When a Zn atom (bonded to 5 O; 3.84 Å from the defect) at an O vacancy (charge +2; the missing O was bonded to 1 Ga and 3 Zn; nearest metals Zn at 1.8 Å, Zn at 2.3 Å, Zn at 2.3 Å, Ga at 2.3 Å and Ga at 3.2 Å) in amorphous In-Ga-Zn-O (In:Ga:Zn = 1:1:4) is calculated with DFT (r2SCAN) (remark: such values missed their lab check; a learned potential made the glass; includes a lasting rearrangement of the glass), the nuclear quadrupole coupling constant C_Q of ⁶⁷Zn is 23.8 MHz and the EFG tensor asymmetry is 0.84.
When e + WO<sub>2</sub>S → S + WO<sub>2</sub>+ + 2e (dissociative ionization, gas phase) is calculated with CCSD(T)//ωB97X-D3(BJ) (remark: not checked against measurements), the E<sub>th</sub> (thermochemical, 0 K) is 13.08 eV.
We ran ωB97M-V//r²SCAN+rVV10 on the reaction Ge-H* + HfCl4 → Ge-Cl* + HfHCl3 (ligand's swap with surface hydrogen) on Ge(100)-(2×1)-H with singly H-terminated dimer atoms (lateral cell area of 1.28 nm²) (remark: not checked against measurements) and found that its adsorption energy before reaction (negative if bound) is -0.67 eV, its net reaction energy including product desorption, from separated reactants to separated products is 1.25 eV, its reaction energy excluding product desorption (separated reactants to adsorbed products) is 0.42 eV and its E<sub>des</sub> of the gaseous product is 0.84 eV.
We ran LAK on r²SCAN geometries on an O atom (bonded to 2 In, 1 Ga and 1 Zn; 3.41 Å from the defect) at an O vacancy (charge 0; the missing O was bonded to 2 In and 2 Zn; nearest metals Zn at 1.6 Å, In at 1.7 Å, In at 2.4 Å, Zn at 2.4 Å and Zn at 3.7 Å) in amorphous In-Ga-Zn oxide (In:Ga:Zn = 2:1:3) (remark: such values missed their lab check; a learned potential made the glass) and found that its ¹⁷O quadrupolar coupling constant C_Q is -2.28 MHz.
When the complexation equilibrium VO<sub>2</sub>(H<sub>2</sub>O)<sub>4</sub>⁺ + C<sub>2</sub>H<sub>4</sub>O<sub>2</sub> = VO<sub>2</sub>(C<sub>2</sub>H<sub>4</sub>O<sub>2</sub>)(H<sub>2</sub>O)<sub>3</sub>⁺ + H<sub>2</sub>O in aqueous medium (ligand, in any protonation state: acetate) is calculated with r²SCAN-D4/SMD//B3LYP-D4 with 12 explicit outer waters (remark: not checked against measurements, and ωB97M-V/SMD's mean absolute error on binding constants is 1.8 log units), the log K at 25 °C is -0.9.
We ran scalar-relativistic ωB97M-V on an isolated neutral P–Ga atom pair (lowest state found, impact parameter b = 0, vs. E<sub>cm</sub>) (remark: not checked against measurements) and found that its minimum interatomic separation R<sub>min</sub> in a collision at 1000 eV is 0.4843 angstrom and its minimum interatomic separation R<sub>min</sub> in a collision at 3000 eV is 0.3221 angstrom.
When the gas-phase reaction Sc(OAc)3 → Sc(OAc)2 + OAc is calculated with ωB97M(2)//PBE0-D3(BJ) (remark: not checked against measurements), the BDE_298 is 568.1 kJ mol⁻¹.
We ran r²SCAN+rVV10//rev-vdW-DF2 on the dissociation of adsorbed Cp into adsorbed cyclo[CCHCHCHCH] and an adsorbed H atom on Rh(111) (remark: not checked against measurements; the slab's lower magnetic state isn't used) and found that its surface reaction energy ΔE, each adsorbate in its own cell is 0.66 eV.
We ran r²SCAN+rVV10 on La-doped wurtzite Al<sub>0.83</sub>Sc<sub>0.17</sub>N with La on 2.08% of cation sites (0 GPa, one Al<sub>39</sub>Sc<sub>8</sub>LaN<sub>48</sub> quasirandom supercell, spatially uniform +P to −P switching through P6_3/mmc) (remark: not checked against measurements) and found that its ΔE<sub>sw</sub> (switching barrier) is 172.3 meV per formula unit, its E<sub>reversed</sub> − E<sub>initial</sub> (dopants fixed in place) is 2.6 meV per formula unit and its ferroelectric polarization P<sub>s</sub> along c, half of the total reversal 2P_s is 123.0 μC cm⁻².
When a C atom (in C4H10Ga; bonded to 2 H, C and Ga; C-C 1.53 Å, C-Ga 1.99 Å) of reacted GaEt3 (split into C4H10Ga (on O) and C2H5 (on Ga)) on pristine surface of amorphous InGaZnO<sub>4</sub> (adsorbed at an areal density of 0.86/nm²) is calculated with PBEsol ΔSCF on r²SCAN+rVV10 geometries (remark: its lab check passed, but had no case like this; one small patch, and a learned potential made the glass; other products may be lower), the C 1s core-electron binding energy (CEBE) from the adsorbate-free substrate's vacuum level on a scale anchored to one measured line is 289.36 eV.
We ran r²SCAN+rVV10 on pseudomorphic Pt on Ir(111) and found that its film strain from lattice mismatch, own FCC (111) reference (+ = tensile, − = compressive) is -2.3 %.
When a Zn atom (bonded to 4 O; 3.63 Å from the defect) at interstitial H (charge -1; as H on metal; nearest metals In at 1.8 Å, In at 1.9 Å, Zn at 2.9 Å, In at 3.0 Å and Zn at 3.4 Å) in amorphous In-Zn mixed oxide with a molar In-to-Zn ratio of 2:1 is calculated with HSE06 on r²SCAN geometries (remark: such values missed their lab check; a learned potential made the glass; usually not the lowest form at this charge; the sign means little, as η is near 1), the nuclear quadrupole coupling constant C_Q of ⁶⁷Zn is 24.3 MHz.
We ran r²SCAN+rVV10 on HfO<sub>2</sub> in the tetragonal P42/nmc phase with 3.12% aluminum and 3.12% vanadium substitution on the cation sublattice (zero external stress, random alloy modelled by one Hf<sub>30</sub>AlVO<sub>64</sub> SQS) (remark: not checked against measurements; the tetragonal cell is distorted, and is tetragonal only on average) and found that its Hill bulk modulus, B<sub>H</sub> is 210 GPa and its shear modulus (Voigt–Reuss–Hill average) is 37 GPa.
When a 2-atom Ir cluster on α-cristobalite SiO2(101) with 4.9 Si-CH3 per nm² (unreacted with the surface) is calculated with HSE06+D3(BJ)//r²SCAN+rVV10 (remark: the same calculation in r2SCAN+rVV10 missed its lab check; rests on an intact structure that is metastable against reacting with the surface; the flat form isn't level), the energy of the heaped or upright form less the flat-lying form is -0.31 eV.
When the reaction H2* + Br* → HBr* + H* on Si-terminated C49-TiSi2(021) (axes a < c < b) is calculated with optB88-vdW//rev-vdW-DF2 (remark: the same calculation in rev-vdW-DF2 missed its lab check), the activation energy relative to the separately adsorbed reactants is 1.44 eV.
We ran HISS on a regular Si-N bond near the interface of nitrided SiO2 on Si(001) (1.5 Å into the amorphous SiO2 from interface 1, total charge 0, reaction: Si-N + H2O → Si-OH + H-N) (remark: one path at one site in one model; not checked against measurements) and found that its forward activation energy is 1.35 eV, its back-reaction barrier, E<sub>b</sub>,rev is 1.16 eV and its reaction energy, ΔE is 0.19 eV.
When an O atom (bonded to 1 In, 1 Ga and 2 Zn; to 1 In, 1 Ga and 1 Zn without the defect; 2.48 Å from the defect) at interstitial H (charge -1; as H on metal; nearest metals Zn at 1.7 Å, Ga at 1.7 Å, Zn at 2.8 Å, Zn at 2.9 Å and Ga at 3.1 Å) in amorphous In-Ga-Zn-O (In:Ga:Zn = 5:1:3) is calculated with LAK on r²SCAN geometries (remark: such values missed their lab check; a learned potential made the glass; usually not the lowest form at this charge; includes a lasting rearrangement of the glass), the ¹⁷O quadrupolar coupling constant C_Q is -3.88 MHz.
We ran r²SCAN on HSE06 geometries on N-site As (As<sub>N</sub>) in GaN (gallium nitride) (charge state +1, total spin 1/2, approximate point group C1) and found that its total net spin on arsenic atoms is 0.32 electrons, its total net spin on gallium atoms is 0.08 electrons and its total net spin on nitrogen atoms is 0.59 electrons.
We ran transition-state theory on r²SCAN+rVV10 on tetrakis(dimethylamido)hafnium adsorbed on a full inhibitor layer of butanethiol (bound by BuSH → C4H9S* + ½ H2; 5.6 per nm²), less one molecule per cell, on bare Cu(110) (1.08 nm² cell, gas at 10 Pa) (remark: not checked against measurements; with estimated vibrations) and found that its log10 of the equilibrium fractional coverage by the intact molecule at 250 °C, ignoring reactions is -8.4.
When adsorbed C<sub>2</sub>H<sub>4</sub> on the Ru/Si-terminated (110) surface of CsCl-type RuSi is calculated with rev-vdW-DF2, the adsorption zero-point energy difference, adsorbed minus free state is 0.07 eV, the net Bader charge of the adsorbate is -0.10 e, the ΔWF on adsorption, 0.97 nm² per adsorbate is -0.44 eV and the highest harmonic wavenumber of the adsorbate is 3111 cm-1.
We ran PBE0-D3(BJ)/SMD//B3LYP-D4 on the aqueous cleavage of the Si-Ge bond of Si(OSiH3)2(GeH3)-GeH3 (a cluster model of SiGe under its native oxide) by HF (3 extra explicit H2O, [etchant] = 1 M, associative pathway) (remark: this method missed its lab check; in ωB97M-V/SMD it lies below a neighboring minimum, so is no barrier from that side) and found that its G<sub>rel</sub> of the 3rd TS (H transfer, T = 25 °C, zero at separated reactants) is 35.9 kJ mol⁻¹.
We ran transition-state theory on ωB97M-V//PBE0-D3(BJ) on the gas-phase reaction SiH3I → SiH2 + HI (remark: not checked against measurements; the saddle lies below the separated products) and found that its log10(k∞/s⁻¹) at 200 °C is -16.1, its log10(k∞/s⁻¹) at 300 °C is -10.7 and its log10(k∞/s⁻¹) at 400 °C is -6.9.
When the elementary step NH<sub>2</sub>* + O* → NH* + OH* on Co/Si-terminated CoSi<sub>2</sub>(110) is calculated with r²SCAN+rVV10//rev-vdW-DF2 (remark: not checked against measurements), the surface reaction energy ΔE, each adsorbate in its own cell is 0.70 eV.
When Ta at an interstitial site (Ta<sub>i</sub>) in B-niobium pentoxide (chemical potentials referenced to the elemental phases) is calculated with r²SCAN with HSE06 band edges (remark: a lower state may be missing; an unsure finite-size correction; the guest may have taken a host atom's site; not checked against measurements), the formation energy (E<sub>F</sub> = E<sub>g</sub>/2) is -8.17 eV and the defect charge state q (E<sub>F</sub> at midgap) is 5 e.
We ran transition-state theory on ωB97M-V//r²SCAN+rVV10 on tricarbonyl(trimethylenemethane)ruthenium adsorbed on a full inhibitor layer of acetylacetone (enol) (bound by Hacac + OH* → C5H7O2* + H2O; 3.6 per nm²), less one molecule per cell, on amorphous Al<sub>2</sub>O<sub>3</sub> film surface with an areal OH density of 7.2/nm² (slab cell with a surface area of 1.11 nm²) (remark: not checked against measurements; one patch of a glass that a learned potential made; the slab has a lower form; with estimated vibrations) and found that its log10 k<sub>des</sub> (k<sub>des</sub> in s⁻¹) for desorption of the intact molecule at 150 °C is 12.6.
We ran optB88-vdW on B2 AlIr (Pm-3m, #221) and found that its change in equilibrium volume relative to rev-vdW-DF2 is 1.0 %.
We ran ωB97M-V//ωB97X-D3(BJ) on gaseous TaF4(thf) (name: tetrafluoro(tetrahydrofuran)tantalum) (remark: not checked against measurements) and found that its EA (adiabatic, anion made up of loosely associated fragments) is 1.30 eV.
When the etch step *RuO3 + *F → RuO3F(g) (the Ru is an adatom, and takes F from the terrace) on Ru(0001) with 4.0×10¹⁴ cm⁻² F adsorbed on the terrace (A = 1.01 nm² per surface cell) is calculated with rev-vdW-DF2//r²SCAN+rVV10 (remark: not checked against measurements; a higher saddle may lie on the way; a lower path may exist; its electronic state is in doubt; other bonds change too; the path was followed in a higher electronic state), the reverse reaction barrier with the products still adsorbed is 0.21 eV.
When a Mo atom (bonded to 6 F, and to 2 O of the surface) of intact adsorbed MoF6 on hydroxylated monoclinic HfO2(-111), with 2.3 terminal OH and 2.3 bridging OH per nm² (coverage 0.76 per nm²) is calculated with r²SCAN ΔSCF on r²SCAN+rVV10 geometries (remark: its lab check passed, but had no case like this; partly dissociated, with a bond stretched by over 18%; its calibration, in a metal, may not carry over; less sure, as electrons probably drifted into a level that the hole pulls down; functionals disagree widely; less sure for a transition metal in a compound), the Mo 3d5/2 core-electron binding energy (CEBE) from the adsorbate-free substrate's vacuum level on a scale anchored to one measured line is 239.68 eV.
We ran DD-PBE0 on one Cl atom replacing one O atom in amorphous In-Ga-Zn oxide (In:Ga:Zn atomic ratio 10:1:1) (remark: a learned potential made the glass; not checked against measurements; some sites trap no further electrons; some of its traps are shallow in r2SCAN, and may ionise in a larger cell) and found that its σ of ε(+1/-1) over sites is 0.46 eV.
We ran r²SCAN + Landauer transport on the (101) twin boundary in MnP-type NiSi with interstitial boron (segregant areal density 0.99 nm^-2) (remark: this method missed its lab check on pure metals' clean boundaries; a lower structure may exist; may not be converged) and found that its impurity-induced excess boundary resistance (resistance × area) is -0.22 fΩ m², its area-normalized resistance is 1.46 fΩ m², its mean probability of electron backscattering at the interface is 47.6 % and its Landauer conductance per unit area is 0.3266 ×10¹⁵ S/m².
When the first intermediate in the aqueous cleavage of the Si-N bond of Si(NH2)3-NHSi(NH2)3 (a cluster model of silicon nitride) by acid hydrolysis with H3O⁺ (3 further explicit waters, etchant at 1 mol/L, associative path; at this point: adduct) is calculated with B3LYP-D4/C-PCM, the silicon–nitrogen separation along the bond to the leaving group is 1.746 angstrom, the new Si–O bond length is 1.890 angstrom and the ∠(new ligand–central atom–leaving group) is 93 deg.